## Ba-Ca-Mg compound BaCa2Mg [P4/mmm, no. 123], indium dopant on a magnesium site, site fraction 1/8
PET-MAD-S 1.6 (machine-learned potential) results
substitution energy: -1.08 eV

## AsNb4P3 [Pm, no. 6], lead dopant on an arsenic site (site 2 of 2), site fraction 1/4
r²SCAN results
substitution energy: 3.52 eV

## MoSSe3W [Pmm2, no. 25], phosphorus dopant on a sulfur site, site fraction 1/8
PBEsol results
remark: doubtful: it includes the strain energy of another functional's geometry
substitution energy: 1.72 eV

## hexagonal close-packed aluminum, arsenic on a lattice site, site fraction 1/36
r2SCAN-L results
remark: doubtful: it includes the strain energy of another functional's geometry
substitution energy: 0.81 eV

## magnesium cadmium mercury sulfide MgCd3Hg2S6 [Cm, no. 8], gallium dopant on a mercury site (site 1 of 2), site fraction 1/6
r2SCAN+rVV10 results
remark: doubtful: it includes the strain energy of another functional's geometry
substitution energy: -0.55 eV

## Ti5Ta3C4 [Cm], B substituting for C (next to 2 Ta and 4 Ti), 1 in 8
r²SCAN results
substitution energy: 1.01 eV

## rock-salt hafnium monocarbide [Fm-3m, no. 225], ruthenium dopant on a hafnium site, site fraction 1/16
optB88-vdW results
remark: doubtful: it includes the strain energy of another functional's geometry
substitution energy: 4.27 eV

## yttrium nickel silicide YNi3Si3 [I4/mmm, no. 139], copper dopant on a nickel site (5-fold site), site fraction 1/12
MACE-MPA-0 (machine-learned potential) results
substitution energy: 1.04 eV

## Mg-Pd compound Mg4Pd3 [R-3, no. 148], lithium dopant on a palladium site, site fraction 1/12
r2SCAN+rVV10+SOC results
remark: doubtful: it includes the strain energy of another functional's geometry
substitution energy: 1.13 eV

## WGe2 (tungsten digermanide) [I4/mmm, no. 139], lithium dopant on a germanium site, site fraction 1/18
HSE06 results
remark: doubtful: it includes the strain energy of another functional's geometry
substitution energy: 0.19 eV

## Mo-Pt-Cu compound Mo3Pt2Cu3 [P-4m2, no. 115], gallium dopant on a platinum site (next to 8 Cu and 4 Mo), site fraction 1/8
r2SCAN+SOC results
remark: doubtful: it includes the strain energy of another functional's geometry
substitution energy: 0.69 eV

## W-Rh compound W3Rh5 [Amm2, no. 38], niobium dopant on a tungsten site (site 1 of 3), site fraction 1/12
HSE06 results
substitution energy: -0.96 eV

## WSi4C5 [R3m], P substituting for Si (site 4 of 4), 1 in 16
PET-MAD-S 1.6 (machine-learned potential) results
remark: doubtful: the cells may differ in a second way, such as a distortion that only some of them made, so their differences needn't come from the stated change
substitution energy: 0.59 eV

## NiWO4 [P2/c], Al substituting for Ni, 1 in 4
PBEsol results
remark: not the ground state
substitution energy: -5.12 eV

## delafossite CuInO2 [R-3m], Al substituting for In, 1 in 7
PBEsol results
substitution energy: -3.35 eV

## MgB7 (magnesium heptaboride) [C2/m, no. 12], phosphorus dopant on a boron site (site 1 of 5), site fraction 1/56
LDA results
remark: doubtful: it includes the strain energy of another functional's geometry
substitution energy: 3.26 eV

## hexagonal tungsten disilicide, aluminum dopant on a tungsten site, site fraction 1/9
PBEsol results
substitution energy: 2.90 eV

## NbS (niobium monosulfide) [P3m1, no. 156], rhenium dopant on a niobium site, site fraction 1/18
HSE06 results
remark: doubtful: it includes the strain energy of another functional's geometry
substitution energy: 3.05 eV

## NbTi5C6 [P-3m1], Mg substituting for Ti (site 1 of 3), 1 in 20
HSE06 results
remark: doubtful: it includes the strain energy of another functional's geometry
substitution energy: 4.89 eV

## La-Ir compound La3Ir2 [R-3, no. 148], hafnium dopant on a lanthanum site (14-fold site), site fraction 1/18
PET-MAD-S 1.6 (machine-learned potential) results
substitution energy: 0.09 eV

## Zr-Nb-Zn compound Zr4NbZn3 [P4/mmm, no. 123], tantalum dopant on a niobium site, site fraction 1/4
MACE-MPA-0 (machine-learned potential) results
substitution energy: 0.13 eV

## lanthanum lead tin oxide La2PbSnO6 [R3, no. 146], chlorine dopant on an oxygen site (3-fold site), site fraction 1/24
SevenNet-l3i5+D3(BJ) (machine-learned potential) results
substitution energy: 1.67 eV

## Ti-W compound TiW3 [R-3m, no. 166], rhenium dopant on a tungsten site, site fraction 1/24
vdW-DF3-opt2 results
remark: doubtful: it includes the strain energy of another functional's geometry
substitution energy: -0.49 eV

## NiGa2O4 (nickel gallate) [I41/amd, no. 141], lead dopant on a gallium site, site fraction 1/8
PBEsol results
substitution energy: 3.60 eV